{"formula": "amorphous SiO2 surface at a coverage of 4.1 OH per nm²", "case": "C atom (in a molecule with no bond to the surface; bonded to O and Ru; C-O 1.14 Å, C-Ru 1.93 Å; one of 2 alike) of intact adsorbed tricarbonyl(1,3-cyclohexadiene)ruthenium, θ = 0.69 nm⁻²", "xc": "PBEsol ΔSCF on r2SCAN+rVV10 geometries", "remark": "its lab check passed, but had no case like this; one small patch, and a learned potential made the glass; the surface is metastable, as it has a lower form", "core-level C 1s binding energy (from the vacuum level of the adsorbate-free surface, calibrated to one measured line) [eV]": 292.70}